{"compound": "Ag3CuSi2Te6", "space_group": "#1", "method": "r2SCAN+rVV10", "formation enthalpy [eV atom⁻¹]": -0.1}
{"compound": "tristrontium tungstate (Sr3WO6)", "space_group": "#14", "method": "r2SCAN+U", "formation enthalpy [eV atom⁻¹]": -3.0}
{"compound": "La2InN3", "space_group": "#15", "method": "r2SCANh", "formation enthalpy [eV atom⁻¹]": -1.0}
{"compound": "Ti5BeSb3", "space_group": "P63/mcm", "system": "no spin", "method": "r2SCAN+rVV10", "formation enthalpy [eV atom⁻¹]": -0.6}
{"compound": "Zn3WN4", "space_group": "#31", "method": "HSE06", "formation enthalpy [eV atom⁻¹]": -0.3}
{"compound": "Hf2V2O9", "space_group": "#64", "method": "r2SCAN+U", "formation enthalpy [eV atom⁻¹]": -3.0}
{"compound": "Cs3TaTe2S2", "space_group": "#62", "method": "r2SCAN+rVV10", "formation enthalpy [eV atom⁻¹]": -1.3}
{"compound": "SrNi2As4", "space_group": "I4/mmm", "method": "r2SCAN", "formation enthalpy [eV atom⁻¹]": -0.5}
{"compound": "SrLaYSe4", "space_group": "#24", "method": "HSE06", "formation enthalpy [eV atom⁻¹]": -2.2}
{"compound": "CsSrBiO3", "space_group": "#198", "method": "r2SCAN", "formation enthalpy [eV atom⁻¹]": -1.9}
{"compound": "Ca2HgAsP", "space_group": "#36", "method": "r2SCAN+rVV10", "formation enthalpy [eV atom⁻¹]": -1.0}
{"compound": "Na9Tl3Bi4", "space_group": "Pm-3m", "method": "r2SCAN+rVV10", "formation enthalpy [eV atom⁻¹]": -0.4}
{"compound": "Zr3NbN4", "space_group": "#221", "method": "r2SCAN", "formation enthalpy [eV atom⁻¹]": -1.7}
{"compound": "ScNb9", "space_group": "#83", "method": "r2SCAN", "formation enthalpy [eV atom⁻¹]": 0.1}
{"compound": "LiGaAlSnSb", "space_group": "#160", "method": "r2SCAN+rVV10", "formation enthalpy [eV atom⁻¹]": -0.2}
{"compound": "TlAlO3", "space_group": "#194", "method": "r2SCAN", "formation enthalpy [eV atom⁻¹]": -2.0}
{"compound": "ZnIr2Te4", "space_group": "#227", "method": "r2SCAN+rVV10", "formation enthalpy [eV atom⁻¹]": -0.3}
{"compound": "KSrLa3Te10", "space_group": "I4mm", "method": "rev-vdW-DF2", "formation enthalpy [eV atom⁻¹]": -1.2}
{"compound": "FeOF", "space_group": "P21/m", "method": "r2SCAN+U+rVV10", "formation enthalpy [eV atom⁻¹]": -2.0}
{"compound": "YTh2H6", "space_group": "#139", "method": "r2SCAN", "formation enthalpy [eV atom⁻¹]": -0.7}
{"compound": "Zn4In2As3I5", "space_group": "#25", "method": "r2SCAN", "formation enthalpy [eV atom⁻¹]": -0.5}
{"compound": "Mg3InGaSn3Sb8", "space_group": "#81", "method": "r2SCAN", "formation enthalpy [eV atom⁻¹]": -0.2}
{"compound": "GeSiAs2", "space_group": "R3m", "method": "r2SCAN+rVV10", "formation enthalpy [eV atom⁻¹]": -0.1}
{"compound": "Ta2Nb2In", "space_group": "#139", "method": "r2SCAN", "formation enthalpy [eV atom⁻¹]": 0.0}
{"compound": "SrGe2O5", "space_group": "#15", "method": "r2SCAN", "formation enthalpy [eV atom⁻¹]": -2.3}
{"compound": "In2Sb(PF6)2Cl3", "space_group": "#1", "method": "r2SCAN+rVV10", "formation enthalpy [eV atom⁻¹]": -2.3}
{"compound": "Na6(XeO6)(O2)", "space_group": "P-1", "method": "r2SCAN", "formation enthalpy [eV atom⁻¹]": -0.9}
{"compound": "CdZnTeBr2", "space_group": "#44", "method": "r2SCAN", "formation enthalpy [eV atom⁻¹]": -0.8}
{"compound": "PbLa4Ti4O15", "space_group": "P-3c1", "method": "r2SCAN", "formation enthalpy [eV atom⁻¹]": -3.4}
{"compound": "CoCrB2O6", "space_group": "C2/c", "method": "r2SCAN+U", "formation enthalpy [eV atom⁻¹]": -2.1}
{"compound": "Ir3B", "space_group": "#167", "method": "r2SCAN", "formation enthalpy [eV atom⁻¹]": 0.1}
{"compound": "Ni3H2Se", "space_group": "#139", "method": "PBEsol", "formation enthalpy [eV atom⁻¹]": -0.2}